crystal, symmetry, method, remark, enthalpy of mixing ΔH_mix from the Cmmm end members V₅Ge and Nb₅Ge [meV per atom]
orthorhombic Nb₄VGe, "Amm2, #38", OFR2, doubtful: it includes the strain energy of another functional's geometry, 30.89